First-principles data

orthorhombic AgAuY4Zn2 [Pmm2, #25] by r2SCAN → density 7.138 g/cm³, mean nearest-neighbor separation 3.073 angstrom, a 3.597 angstrom, b-axis lattice constant 5.054 angstrom, c lattice constant 10.12 angstrom, avg. NN distance at the Ag site (14 neighbors) 3.323 angstrom
tetragonal BaCa2FGaO4 [I4/mcm, #140] by HSE06 → density 4.977 g/cm³, mean nearest-neighbor separation 2.134 angstrom, a 6.656 angstrom, c lattice constant 11.15 angstrom, avg. NN distance at the Ca site (8 neighbors) 2.496 angstrom